| Formula | System | Method | Remark | Isotropic ⁵⁷Fe hyperfine coupling constant A$_{iso}$ [MHz] | ⁵⁷Fe dipolar hyperfine parameter A$_{dip}$ (A∥ = A$_{iso}$ + 2A_dip) [MHz] |
|---|---|---|---|---|---|
| c-elemental silicon | defect pair of the H interstitial and the Fe interstitial (H$_\text{i}$–Fe$_\text{i}$), charge 0, spin 3/2, about Cs symmetry, nucleus: Fe with 9 Si at 2.39 to 2.88 Å, part of the defect and with the most spin | PBEsol on HSE06 geometries | transition-metal guests' couplings missed their lab check; the orbital term is left out, and may be large | -9.92 | -1.32 |